Calculated properties

Within DFT-r2SCAN, the (11$\bar{2}$0) InGa$_{3}$N$_{2}$As$_{2}$ surface [P3m1] (7.2 Å thick) is found to have an electron affinity of 4.26 eV.
HfBC [P$\bar{6}$m2] was studied in MACE-MPA-0 (machine-learned potential) (remark: doubtful: it relaxed to a cell whose proportions differ from the given one's by over 8%), where its ΔH$_{mix}$ relative to HfB$_{2}$ (P6/mmm) and HfC$_{2}$ (P6/mmm) equals -2.891 meV/atom.
A Pb-for-Zr substitution (Pb$_\text{Zr}$) in ZrTi$_{2}$N$_{3}$ [P$\bar{3}$m1] (sublattice concentration 1/8) was studied in optB88-vdW, where its density of states within about 0.4 eV of the Fermi energy equals 0.400 states/eV per atom.
Within DFT-HSE06, Be$_{2}$HgZnSeTe$_{3}$ [Pmm2] is found to have an atomic volume of 25.5 Å3/atom.
Within DFT-PBEsol, neutral Mg on the Cu site (Mg$_\text{Cu}$) in MgScCu$_{2}$Ga$_{2}$ [P$\bar{3}$m1] (supercell size: 36 atoms) is found to have a density of states within about 0.4 eV of the Fermi energy of 0.403 states/eV per atom.
Within DFT-HSE06, Ru$_{5}$CoAl$_{6}$ [P4/mmm] is found to have a density of states within about 0.4 eV of the Fermi energy of 0.505 states/eV per atom.
Within evGW@r2SCAN, a neutral native N interstitial (N$_\text{i}$) in H$_{2}$HgNCl [Pmma] (supercell size: 40 atoms) (remark: doubtful) is found to have a calculated maximum bandgap in the neighbourhood of the Fermi energy of 3.628 eV.
A Hg-for-Al substitution (Hg$_\text{Al}$) in Ir$_{7}$Al [Fm$\bar{3}$m] (sublattice concentration 1/4) was studied in HSE12, where its density of states within about 0.4 eV of the Fermi energy equals 0.453 states/eV per atom.
A neutral Ta vacancy (site 1 of 3) in Ta5NbW6 [Immm] (24-atom cell) was studied in DFT-PBEsol, where its density of states within about 0.4 eV of the Fermi energy equals 0.809 states/eV per atom.
Within PET-OMat-S (machine-learned potential), neutral Ba on the Mg site (Ba$_\text{Mg}$) in Ba$_{3}$Mg$_{2}$Zn [P4/mmm] (relative to the pure elements, supercell of 24 atoms) is found to have a defect formation energy of 0.50 eV.
Ta substituting for Cd in CdSe [Fm-3m] (1 in 27) was studied in PET-OMat-S (machine-learned potential), where its substitution energy equals 0.33 eV.
NiAs-type CoSb [P63/mmc] was studied in DFT-HSE06, where its calculated bandgap equals 0.00 eV.
the (10$\bar{1}$0) Zr$_{3}$CuAl$_{3}$Si$_{2}$ surface [P$\bar{6}$2m] (5.8 Å thick) was studied in DFT-PBEsol, where its density of states within about 0.2 eV of the Fermi energy equals 0.693 states/eV per atom.
A (110)-oriented film of CaLa$_{4}$Au$_{5}$ (~10 Å slab cut parallel to {110} of the cubic parent structure, with Y occupying the outermost Ca sites) was studied in DFT-r2SCAN, where its E$_{vac}$ − E$_{F}$ equals 2.83 eV.
A neutral Pd vacancy in CaPdIn5 [P4/mmm] (28-atom cell) was studied in rev-vdW-DF2, where its density of states within about 0.4 eV of the Fermi energy equals 0.393 states/eV per atom.
Within DFT-HSE06, the (10$\bar{1}$0) BaPdO$_{3}$ surface [P6$_{3}$mc] (9.8 Å thick) is found to have a nearest-neighbor distance averaged over all atoms of 2.131 Å, a film thickness t from the outermost nuclear positions of 7.989 Å and a minimum interatomic distance of 1.980 Å.
Within DFT-PBEsol, InGaV$_{2}$O$_{8}$ [P2] is found to have an effective mass of electrons of 1.91 mₑ.
the (010) In$_{2}$Ga$_{2}$P$_{3}$As surface [Cm] (6.0 Å thick) was studied in PET-OMat-S (machine-learned potential), where its surface formation energy equals 0.54 J m-2.
Within r2SCAN+rVV10, a Mn-for-Nb substitution (Mn$_\text{Nb}$) in NbW$_{3}$ [P4$_{2}$/mmc] (sublattice concentration 1/8) is found to have a substitution energy of 0.72 eV.
Within r2SCAN+rVV10, a sheet of W2STe3 [Pm] (2 layers) is found to have a density of states within about 0.2 eV of the Fermi energy of 0.155 states/eV per atom.
HgZnSeTe [R3m] was studied in DFT-r2SCAN, where its cell parameter a equals 4.348 Å and its c equals 42.51 Å.
Within DFT-HSE06, Ba$_{4}$Si$_{2}$SeS$_{7}$ [P1] is found to have a ΔH$_{mix}$ relative to Ba$_{2}$SiSe$_{4}$ (P21/m) and Ba$_{2}$SiS$_{4}$ (P21/m) of 7.373 meV/atom.
Within SCAN+rVV10, neutral Na on the Tl site (Na$_\text{Tl}$) in Na$_{2}$LiTlCl$_{6}$ [R3] (supercell size: 40 atoms) is found to have a net spin magnetization integrated over the cell of 2 Bohr magnetons and a largest local spin magnetic moment μ$_{spin}$ of 0.405 Bohr magnetons.
the (110) RuRh$_{4}$Al$_{5}$ surface [P4/mmm] (8.4 Å thick) was studied in BEEF-vdW (remark: doubtful: it includes the strain energy of another functional's geometry), where its surface formation energy equals 2.10 J m-2.